First-principles data

| formula | space group | functional | interband ε2 (0.5 eV) | interband ε2 (0.75 eV) | interband ε2 (1 eV) | interband ε2 (1.25 eV) | interband ε2 (1.5 eV) | interband ε2 (2 eV) |
|---|---|---|---|---|---|---|---|---|
| ZrVAl$_6$ | P4/mmm, #123 | r2SCAN meta-GGA | 32 | 27 | 19 | 20 | 25 | 21 |